Computed values

SrCu3Sn4O12 (Im-3) by PBEsol → isotropic shear modulus μ (Hill approximation) 87.42 GPa, E_VRH 226.6 GPa, elastic stiffness coefficient c11 326.1 GPa, elastic stiffness coefficient c12 115.1 GPa, elastic stiffness coefficient c44 77.08 GPa, largest local magnetic moment (spin contribution) 0.582 μB
Ni2AgCu6Sn3 (Imm2) by SevenNet-0 (machine-learned potential) → isotropic shear modulus μ (Hill approximation) 19.89 GPa, E_VRH 56.68 GPa, isotropic Poisson ratio (VRH) 0.425, longitudinal wave velocity of the polycrystalline aggregate 4.072 km s⁻¹, aggregate shear-wave velocity VS 1.472 km s⁻¹, ΘD (elastic) 204.1 K
Cd3Hg2S3Te2 (I-4m2) by PBEsol → isotropic shear modulus μ (Hill approximation) 13.44 GPa, E_VRH 37.10 GPa, elastic stiffness coefficient c11 78.44 GPa, elastic stiffness coefficient c12 33.38 GPa, elastic stiffness coefficient c13 45.60 GPa, elastic stiffness coefficient c33 60.17 GPa
Ta5Cr2 (R-3m) by PET-OMat-S (machine-learned potential) → isotropic shear modulus μ (Hill approximation) 52.49 GPa, E_VRH 144.7 GPa, elastic stiffness coefficient c11 261.2 GPa, elastic stiffness coefficient c12 170.5 GPa, elastic stiffness coefficient c13 159.3 GPa, elastic stiffness coefficient c33 283.8 GPa
LuOs2Ge2 (I4/mmm) by MACE-MPA-0 (machine-learned potential) → isotropic shear modulus μ (Hill approximation) 42.20 GPa, E_VRH 116.5 GPa, elastic stiffness coefficient c11 220.2 GPa, elastic stiffness coefficient c12 111.0 GPa, elastic stiffness coefficient c13 143.3 GPa, elastic stiffness coefficient c33 236.1 GPa
Ir7Ni (Fm-3m) by SevenNet-0 (machine-learned potential) → isotropic shear modulus μ (Hill approximation) 75.56 GPa, E_VRH 210.7 GPa, elastic stiffness coefficient c11 395.0 GPa, elastic stiffness coefficient c12 301.5 GPa, elastic stiffness coefficient c44 104.2 GPa, isotropic Poisson ratio (VRH) 0.394
Sr2RuRhO6 (R-3) by CHGNet 0.3.0 (machine-learned potential) → isotropic shear modulus μ (Hill approximation) 38.92 GPa, E_VRH 107.2 GPa, elastic stiffness coefficient c11 204.9 GPa, elastic stiffness coefficient c12 133.6 GPa, elastic stiffness coefficient c13 112.1 GPa, elastic stiffness coefficient c33 192.9 GPa
Zn4BiSe2Cl (I4/mmm) by MACE-MPA-0 (machine-learned potential) → isotropic shear modulus μ (Hill approximation) 20.58 GPa, E_VRH 54.92 GPa, elastic stiffness coefficient c11 91.28 GPa, elastic stiffness coefficient c12 34.46 GPa, elastic stiffness coefficient c13 40.30 GPa, elastic stiffness coefficient c33 84.87 GPa
In2Al4PSb5 (Cm) by MACE-MPA-0 (machine-learned potential) → isotropic shear modulus μ (Hill approximation) 23.59 GPa, E_VRH 61.23 GPa, isotropic Poisson ratio (VRH) 0.298, empirical-model Hv 3.562 GPa, longitudinal wave velocity of the polycrystalline aggregate 4.270 km s⁻¹, aggregate shear-wave velocity VS 2.292 km s⁻¹
TiMoCo6 (Fm-3m) by PET-OMat-S (machine-learned potential) → isotropic shear modulus μ (Hill approximation) 117.8 GPa, E_VRH 295.7 GPa, elastic stiffness coefficient c11 296.2 GPa, elastic stiffness coefficient c12 153.4 GPa, elastic stiffness coefficient c44 164.8 GPa, isotropic Poisson ratio (VRH) 0.255
SrPbHf2O6 (Imm2) by MACE-MPA-0 (machine-learned potential) → isotropic shear modulus μ (Hill approximation) 81.64 GPa, E_VRH 209.5 GPa, isotropic Poisson ratio (VRH) 0.283, longitudinal wave velocity of the polycrystalline aggregate 5.535 km s⁻¹, aggregate shear-wave velocity VS 3.045 km s⁻¹, ΘD (elastic) 418.2 K
Pb2GeTe3 (Immm) by PET-MAD-S 1.6 (machine-learned potential) → isotropic shear modulus μ (Hill approximation) 22.42 GPa, E_VRH 56.74 GPa, isotropic Poisson ratio (VRH) 0.266, longitudinal wave velocity of the polycrystalline aggregate 3.075 km s⁻¹, aggregate shear-wave velocity VS 1.737 km s⁻¹, ΘD (elastic) 180.4 K